Calculated properties

ordered Sc0.5Al0.5N in C2/m, #12 / DFT (PBEsol) / volume per atom: 9.8 Å3/atom
ordered Ge0.25Si0.75O2 in Cmmm, #65 / rSCAN / computed maximum gap around the Fermi energy: 4.283 eV / computed energy gap between occupied and unoccupied states: 4.283 eV
Ti4GaAl3 in Pmmm, Zr substituting for Ti, 1 in 16 / r2SCAN meta-GGA / substitutional energy: 0.08 eV
ordered Zn0.5Cd0.5SnO3 in R3, #146 / DFT (PBE) / polycrystalline transverse sound velocity: 2.373 km s⁻¹ / Debye temperature ΘD from the average sound velocity: 340.9 K